First-principles data

Task: estimate the SevenNet-l3i5 (machine-learned potential) result for ordered In0.2Al0.8Sb0.2P0.8 (Cm, no. 8).
Answer: longitudinal speed of sound in a polycrystal 5.790 km/s, transverse speed of sound in a polycrystal 3.222 km/s and elastic Debye temperature 372.5 K

Q: What does PET-OMAD-S (machine-learned potential) give for Ca2Ir (Fm-3m, no. 225)?
A: The longitudinal speed of sound in a polycrystal is 3.727 km/s, the transverse speed of sound in a polycrystal is 1.932 km/s and the elastic Debye temperature is 217.9 K.

Task: estimate the DFT (PBEsol) result for Na2LiAg2AuC6 (C2, no. 5).
Answer: longitudinal speed of sound in a polycrystal 3.811 km/s, transverse speed of sound in a polycrystal 2.045 km/s and elastic Debye temperature 252.9 K

Q: What does DFT (PBEsol) give for Rb4H3Cl (Pm-3m, no. 221)?
A: The longitudinal speed of sound in a polycrystal is 3.112 km/s, the transverse speed of sound in a polycrystal is 1.813 km/s and the elastic Debye temperature is 193.0 K.